WTa2O6 (P42/mnm) / HSE06 / calculated energy gap 0.99 eV
IrRh3Sc4 (I4/mmm) / r2SCAN / scandium electric field gradient (V_zz) -0.49 ×10²¹ V/m² / asymmetry parameter of the electric field gradient at Sc 0.97 / Sc quadrupolar coupling magnitude 2.59 MHz / frequency of the uppermost Sc NQR line 0.499 MHz
CuBa3Sb2O9 (Cmc21) / r2SCAN / K_0 120 GPa
AlMnV (I4mm) / r2SCAN (remark: metallic, and in good metals electrons carry most of the heat) / K/μ 1.13 / longitudinal sound velocity 6.52 km s⁻¹ / v_t 4.15 km s⁻¹ / mean sound velocity v_m 4.57 km s⁻¹ / Debye temperature 565 K / theoretical minimum κ_L 1.4 W m-1 K-1
YCuTe2 (P3m1) / r2SCAN+rVV10 shifted to the HSE06 gap / calculated absorption onset relative to the band gap 0.97 eV / absorption threshold for vertical transitions at α = 10 μm⁻¹ 2.16 eV / coefficient of direct absorption for 589 nm light 2.3 per μm / ideal solar cell efficiency η (thickness L = 0.5 μm, direct absorption) 9.2 %
NpHAt2 (R3m) / r2SCAN+rVV10 / average atomic basin volume of neptunium from Bader analysis 21.7 Å^3 / average atomic basin volume of hydrogen from Bader analysis 8.4 Å^3 / average atomic basin volume of astatine from Bader analysis 44.6 Å^3
C6H5CuN4O2S (P21/c) / r2SCAN+rVV10 / energy above the ground-state hull 360 meV atom⁻¹ / cohesive energy per atom 4.81 eV/atom / density 2.13 g/cm³
AgIr4La2Ge3 (P-4m2) / r2SCAN / volume-normalised absorption cross-section of a small spherical particle in water over 400–700 nm 14 μm²/μm³ / volume-normalised absorption cross-section of a small spherical particle in water over 700–1350 nm 4.6 μm²/μm³
Sb2Te2S (Pnma) / r2SCAN+rVV10 / average volume per atom 31.8 A^3/atom
Y3Au8Al3 (C2/m) / r2SCAN / calculated band gap with SOC 0.00 eV
InAgPdSr (R3m) / r2SCAN / density of electronic states at ε_F 0.46 per eV per atom
MnCr2GeN (I4/mcm) / r2SCAN / magnetic polarization J 0.19 T / spin polarization ratio at the Fermi level 9 %
MoZr (P4/nmm) / r2SCAN / Zr 4d partial density of states at the Fermi level per eV per Zr atom 0.94 / Mo 4d partial density of states at the Fermi level per eV per Mo atom 0.56
In4AuPd15 (P4/mmm) / r2SCAN / avg. Im ε_inter for λ from 800 to 2500 nm 48
Pr2NiO4 (I4/mmm) / r2SCAN+U / ab-plane effective electron mass 0.43 m₀ / m_e* along c 0.57 m₀
LaPd4Ag (F-43m) / r2SCAN / volume-normalised absorption cross-section of a small spherical particle in water over 400–700 nm 17 μm²/μm³ / volume-normalised absorption cross-section of a small spherical particle in water over 700–1350 nm 6.3 μm²/μm³
OsSbTe (P21/c) / r2SCAN / 5d orbital population per Os atom (occupied states) 7.2 / VBM-referenced center of mass of the occupied Os 5d partial DOS -2.26 eV / 5s orbital population per Sb atom (occupied states) 1.7 / VBM-referenced center of mass of the occupied Sb 5s partial DOS -9.21 eV / 5p orbital population per Sb atom (occupied states) 3.2 / VBM-referenced center of mass of the occupied Sb 5p partial DOS -3.13 eV
C6H4N2O4 (P21/c) / r2SCAN / r2SCAN E_g w/o SOC 2.69 eV
NaICl2 (R-3m) / r2SCAN+rVV10 / in-plane (ab) hole effective mass 1.5 m₀ / c-axis hole mass m_h,c 5.2 m₀
Cr3GaLi4O8 (P2/m) / r2SCAN+U / magnetic moment per atom 0.00 μB/atom
MgAl2Te2Se2 (C2) / r2SCAN+rVV10 / K_0 36 GPa
Rh2SiSb (Pmn21) / r2SCAN / average volume per atom 16.2 A^3/atom
Bi4Hf (P4/mcc) / r2SCAN+rVV10 / volume-normalised absorption cross-section of a small spherical particle in water over 400–700 nm 12 μm²/μm³ / volume-normalised absorption cross-section of a small spherical particle in water over 700–1350 nm 4.3 μm²/μm³
TiCrYO5 (Pbam) / r2SCAN+U / 4d orbital population per Y atom (occupied states) 1.1 / VBM-referenced center of mass of the occupied Y 4d partial DOS -3.74 eV / 3d orbital population per Cr atom (occupied states) 4.1 / VBM-referenced center of mass of the occupied Cr 3d partial DOS -2.10 eV / 3d orbital population per Ti atom (occupied states) 1.9 / VBM-referenced center of mass of the occupied Ti 3d partial DOS -4.16 eV